Calculated properties

| Compound | Symmetry | Functional | Result |
|---|---|---|---|
| Al$_{2}$In$_{4}$P$_{3}$As$_{3}$ | Cm | PET-OMat-S (machine-learned potential) | G$_{H}$ 31.42 GPa; modulus of elasticity (Hill average) 79.97 GPa; frequency of the highest optical mode at Γ in the computed cell 385.6 cm^-1; Poisson's ratio (Voigt–Reuss–Hill average) 0.273; Vickers hardness predicted by an empirical model 4.744 GPa; polycrystalline P-wave velocity 4.757 km/s |
| VGeO$_{4}$ | Cmmm | MACE-MPA-0 (machine-learned potential) | G$_{H}$ 74.12 GPa; modulus of elasticity (Hill average) 197.6 GPa; Poisson's ratio (Voigt–Reuss–Hill average) 0.333; polycrystalline P-wave velocity 7.576 km/s; transverse elastic wave velocity in the polycrystal 3.794 km/s; θ$_{D}$ from elastic constants 586.5 K |